Formula, Space group, Case, Theory, Remark, Vertical emission energy for radiative capture of an electron by the defect in charge state +2 [eV], "Vertical optical ionization energy, electron to the conduction band, initial charge state +1 [eV]"
monoclinic HfO2, P21/c, "interstitial B, net spin 1 μB at charge +2 and 0 μB at charge +1, in a metastable form at charge +2", HISS, one charge is never the lowest (negative U); such values missed their lab check, 1.42, 4.45